We ran CCSD(T)//ωB97X-D3(BJ) on gaseous CaH (name: calcium monohydride) (remark: not checked against measurements) and found that its ionization energy without geometry relaxation is 5.68 eV, its IP_ad is 5.66 eV, its vertical electron affinity (VEA) is 0.89 eV, its EA (adiabatic) is 0.94 eV and its VDE of the anion is 0.95 eV.
We ran r²SCAN on hydrogen interstitial (H_i) in amorphous In-Ga oxide with In:Ga = 1:1 (model 1 (180 atoms/cell)) (remark: a learned potential made the glass; not checked against measurements) and found that its average site energy over all O sites, referenced to the lowest-energy configuration found, q = +1 is 0.95 eV and its standard deviation of the energy over all O sites, charge +1 is 0.44 eV.
When the etch step (*O)3ZrF + HF(g) + H2O(g) → (*O)2ZrF2···*OH + H2O(g) (HF adding across the Zr-O back bond, with H2O as the proton's relay; Zr in place of the reacting Si atom) on α-cristobalite SiO2 cut along the (101) plane and hydroxylated to 4.9 Q³ Si–OH groups per nm² (simulation box with 1.63 nm² in-plane area) is calculated with r2SCAN+rVV10 (remark: not checked against measurements), the reaction energy from separated reactants to separated products is -1.05 eV, the reaction energy E_rxn (separated reactants to separated products, best of the sites sampled) is -1.39 eV and the adsorbed product complex energy with respect to the isolated reactants is -1.90 eV.
When the etch step (*GeH)(*Si)2SiH + H2O(g) → (*GeH)(*Si)SiH(OH) + *SiH (H2O breaking the Si-Si back bond) on H-terminated Si0.5Ge0.5(100)-(2×1) with one H per dimer atom (target Si bound before the step to H at 1.49 Å, Ge at 2.46 Å and two Si neighbours at 2.35 and 2.36 Å, 2.36 Å bond severed, in-plane cell area 1.22 nm²) is calculated with HSE06-D3(BJ)//r2SCAN+rVV10 with a ωB97M-V cluster correction (remark: r2SCAN+rVV10 missed its lab check on barriers; one random arrangement of the alloy), the activation energy from the adsorbed state is 1.63 eV, the energy of the transition state with respect to the infinitely separated reactants is 1.39 eV, the backward barrier is 1.61 eV and the overall activation barrier ΔE‡ (largest uphill difference between any state and a subsequent one) is 1.63 eV.
When gaseous Se(NH2)⁺ (singlet, cation of: amidoselenium) is calculated with ωB97X-D3(BJ), the internuclear separation R(Se–N) is 1.696 angstrom.
We ran rev-vdW-DF2 on an ordered monolayer of the carboxylic acid C13H26O2 (R-COOH → RCOO* + ½ H2, R = dodecyl) on bare Ta(110) (3.72 molecules per nm², 2 per cell) (remark: this kind of calculation missed its lab check; such tilts were far too large; a carboxylate has bent over, and binds through its carbon too) and found that its mean θ_tilt (tail axis to surface normal) is 46.5 deg.
When the transition state of nitrogen in-diffusion at the (0001) surface of ruthenium (most weakly bound N adatom at a coverage of 10.5 atoms/nm² (6 per cell), the rest remaining adsorbed, between its most stable surface site and its most stable subsurface site within 2.15 Å of the surface) is calculated with rev-vdW-DF2, the maximum displacement d_max of any host atom in response to all N in the supercell is 1.24 angstrom and the host deformation energy E_def (per cell, all N atoms combined) is 3.54 eV.
When splitting of chemisorbed CH3CH2CH2CH3 into adsorbed CH3CH2CH2CH2 and a hydrogen adatom on Al-terminated Al3Ti(110) is calculated with RPBE//rev-vdW-DF2 (remark: the reactant is unbound in this method, so this means little), the activation energy (Ea) relative to the adsorbed reactant state is 1.87 eV.